First-principles data

At the rev-vdW-DF2 level, an ordered monolayer of the thiol C10H5F17S (R-SH → RS* + H*, R = 1H,1H,2H,2H-perfluorodecyl, H* on a surface anion) on bare α-Al2O3(0001) (3.41 molecules per nm², 2 per cell) (remark: this kind of calculation missed its lab check) shows a monolayer height, measured from the uncoated surface's highest atom to the molecules' highest atom with H omitted of 13.2 Å. At the rev-vdW-DF2 level, an ordered monolayer of the carboxylic acid C7H6O2 (R-COOH → RCOO* + ½ H2, R = phenyl) on bare Mo(110) substrate (molecules packed at 4.09 per nm², 2 to a cell) (remark: this kind of calculation missed its lab check; a carboxylate has bent over, and binds through its carbon too) shows a monolayer height, measured from the uncoated surface's highest atom to the molecules' highest atom with H omitted of 5.8 Å. According to rev-vdW-DF2, an ordered monolayer of the alcohol C18H38O (R-OH → RO* + H*, R = octadecyl, H* on a surface anion) on pristine (001) facet of monoclinic-phase WO₃ (molecules packed at 3.69 per nm², 2 to a cell) (remark: this kind of calculation missed its lab check; protons moved, so the layer isn't quite the equation's product) has a monolayer height, measured from the uncoated surface's highest atom to the molecules' highest atom with H omitted of 14.8 Å. According to rev-vdW-DF2, an ordered monolayer of the aminosilane C10H16F9NSi (O-H* + R-SiMe2(NMe2) → O-SiMe2R* + HNMe2, R = 1H,1H,2H,2H-perfluorohexyl) on α-cristobalite SiO₂(101) surface with 4.9 single silanol groups per nm² (molecules packed at 2.45 per nm², 2 to a cell) (remark: this kind of calculation missed its lab check) has a monolayer height, measured from the uncoated surface's highest atom to the molecules' highest atom with H omitted of 8.1 Å. At the rev-vdW-DF2 level, an ordered monolayer of the phosphonic acid C11H25O3P (R-PO(OH)2 → RPO3H* + ½ H2, R = undecyl) on bare Cu(100) substrate (molecules packed at 4.51 per nm², 2 to a cell) (remark: this kind of calculation missed its lab check) shows a monolayer height, measured from the uncoated surface's highest atom to the molecules' highest atom with H omitted of 14.2 Å. According to rev-vdW-DF2, an ordered monolayer of the phosphonic acid C18H39O3P (R-PO(OH)2 → RPO3H* + H*, R = octadecyl, H* on a surface anion) on pristine (1̄11) facet of monoclinic-phase HfO₂ (molecules packed at 2.29 per nm², 1 to a cell) (remark: this kind of calculation missed its lab check; protons moved, so the layer isn't quite the equation's product) has a monolayer height, measured from the uncoated surface's highest atom to the molecules' highest atom with H omitted of 11.8 Å. At the rev-vdW-DF2 level, an ordered monolayer of the phosphonic acid C11H23O3P (R-PO(OH)2 → RPO3H* + ½ H2, R = undec-10-enyl) on bare Co(0001) substrate (molecules packed at 3.17 per nm², 1 to a cell) (remark: this kind of calculation missed its lab check) shows a monolayer height, measured from the uncoated surface's highest atom to the molecules' highest atom with H omitted of 10.5 Å. According to rev-vdW-DF2, an ordered monolayer of the amine C8H19N (R-NH2 → RNH2*, R = octyl) on uncoated Cu₂O(111) substrate (molecules packed at 3.23 per nm², 1 to a cell) (remark: this kind of calculation missed its lab check; a non-stoichiometric surface may be more stable; includes a rearrangement of the surface) has a monolayer height, measured from the uncoated surface's highest atom to the molecules' highest atom with H omitted of 7.1 Å. According to rev-vdW-DF2, an ordered monolayer of the carboxylic acid C12H24O2 (R-COOH → RCOO* + H*, R = undecyl, H* on a surface anion) on clean anatase TiO₂(101) surface (molecules packed at 2.58 per nm², 1 to a cell) (remark: this kind of calculation missed its lab check) has a monolayer height, measured from the uncoated surface's highest atom to the molecules' highest atom with H omitted of 8.4 Å. According to rev-vdW-DF2, an ordered monolayer of the thiol C11H24S (R-SH → RS* + H*, R = undecyl, H* on a surface anion) on pristine (1̄11) facet of monoclinic-phase ZrO₂ (molecules packed at 2.25 per nm², 1 to a cell) (remark: this kind of calculation missed its lab check) has a monolayer height, measured from the uncoated surface's highest atom to the molecules' highest atom with H omitted of 7.1 Å.